First-principles data

Bi2CaCs2Mg in P-4m2 / mTASK / conduction-band effective mass: 0.25 m₀
AuRbSe in Cmcm, keeping the CsAuSe lattice / vdW-DF-C09 / conduction-band effective mass: 0.36 m₀